Within r2SCAN, the (0 0 1) facet of orthorhombic Mn6FeCo5 in #71 is found to have a ΔE_H* (r2SCAN) of -0.95 eV, a ΔE_S* (r2SCAN) of -2.72 eV and a r²SCAN adsorption energy difference ΔE_H* − ΔE_S* of 1.77 eV.
The (0 1 0) facet of orthorhombic V2Mn3Ga in #65 was studied in r2SCAN, where its ΔE_H* (r2SCAN) equals -0.107 eV, its CO adsorption energy (r2SCAN) equals -0.79 eV and its ΔE(H*) − ΔE(CO*) computed with r2SCAN equals 0.68 eV.
Within r2SCAN, monoclinic Zr8C4N3 in #12 is found to have a ΔE_H* (r2SCAN) of -0.886 eV.
orthorhombic HoTaN2 in #62 was studied in r2SCAN, where its ΔE_H* (r2SCAN) equals -1.20 eV.
The (100) surface of VRu4Si3 in P4/mmm was studied in r2SCAN, where its ΔE_H* (r2SCAN) equals -0.74 eV, its OOH adsorption energy (r2SCAN) equals 2.363 eV and its ΔE(H*) − ΔE(OOH*) computed with r2SCAN equals -3.11 eV.
Within r2SCAN, the (11-2) surface of Ni2Rh3 in C2/m is found to have a ΔE_H* (r2SCAN) of -0.60 eV, a CO adsorption energy (r2SCAN) of -2.041 eV and a ΔE(H*) − ΔE(CO*) computed with r2SCAN of 1.44 eV.
Within r2SCAN, the (0 1 0) facet of triclinic Ba2Ru7O18 in #2 is found to have a ΔE_H* (r2SCAN) of -1.193 eV.
Within r2SCAN, the (0 0 1) facet of orthorhombic ZrTiPd in #38 is found to have a ΔE_H* (r2SCAN) of -1.28 eV, an OH adsorption energy (r2SCAN) of -2.972 eV and a ΔE(H*) − ΔE(OH*) computed with r2SCAN of 1.70 eV.
Within r2SCAN, the (1 3 0) facet of orthorhombic Ta3SiC in #63 is found to have a ΔE_H* (r2SCAN) of -0.90 eV, a NH2 adsorption energy (r2SCAN) of -1.00 eV and a ΔE(H*) − ΔE(NH2*) computed with r2SCAN of 0.09 eV.
Within r2SCAN, monoclinic CuPd5Se8 in #12 (slab: large) is found to have a ΔE_H* (r2SCAN) of -0.08 eV.
Within r2SCAN, the (1 2 1) facet of orthorhombic Zr3Mn4Si4 in #71 is found to have a ΔE_H* (r2SCAN) of -0.883 eV.
Within r2SCAN, DyCuSi in P63/mmc is found to have a ΔE_H* (r2SCAN) of -1.14 eV, a CO adsorption energy (r2SCAN) of -1.41 eV and a ΔE(H*) − ΔE(CO*) computed with r2SCAN of 0.27 eV.
Within r2SCAN, the (10-14) facet of rhombohedral HfTaC2 in #166 is found to have a ΔE_H* (r2SCAN) of 0.10 eV.
Within r2SCAN, the (2 1 1) facet of tetragonal GdPd2O4 in #88 is found to have a ΔE_H* (r2SCAN) of -2.233 eV.
Within r2SCAN, the (001) surface of Zr8CN2 in C2/m is found to have a ΔE_H* (r2SCAN) of -1.43 eV.
The (11-21) facet of hexagonal CeRhIn in #189 (slab: large) was studied in r2SCAN, where its ΔE_H* (r2SCAN) equals -0.411 eV.
The (1 0 -1) facet of monoclinic Zr2CoAs in #11 was studied in r2SCAN, where its ΔE_H* (r2SCAN) equals -0.93 eV.
Within r2SCAN, the (0 0 1) facet of monoclinic CrTiSe4 in #10 is found to have a ΔE_H* (r2SCAN) of 0.05 eV.
The (10-10) facet of hexagonal Zr4SiC3 in #194 was studied in r2SCAN, where its ΔE_H* (r2SCAN) equals -0.77 eV, its ΔE_Cl* (r2SCAN) equals -2.88 eV and its r²SCAN adsorption energy difference ΔE_H* − ΔE_Cl* equals 2.12 eV.
The (201) surface of W2FeB2 in P4/mbm was studied in r2SCAN, where its ΔE_H* (r2SCAN) equals -0.88 eV, its ΔE_N* (r2SCAN) equals -1.35 eV and its r²SCAN adsorption energy difference ΔE_H* − ΔE_N* equals 0.463 eV.
The (0 1 0) facet of CrB-type NbB was studied in r2SCAN, where its ΔE_H* (r2SCAN) equals -0.99 eV, its ΔE_N* (r2SCAN) equals -2.90 eV and its r²SCAN adsorption energy difference ΔE_H* − ΔE_N* equals 1.907 eV.
Pd5B in P21/c was studied in r2SCAN, where its ΔE_H* (r2SCAN) equals -0.48 eV, its ΔE_O* (r2SCAN) equals 0.36 eV and its r²SCAN adsorption energy difference ΔE_H* − ΔE_O* equals -0.84 eV.
The (001) surface of Sc2FeAl4Si2 in I4/mmm was studied in r2SCAN, where its ΔE_H* (r2SCAN) equals 0.378 eV, its CO adsorption energy (r2SCAN) equals -0.79 eV and its ΔE(H*) − ΔE(CO*) computed with r2SCAN equals 1.16 eV.
The (0 0 1) facet of orthorhombic Rb2AgVTe4 in #70 was studied in r2SCAN, where its ΔE_H* (r2SCAN) equals 0.514 eV.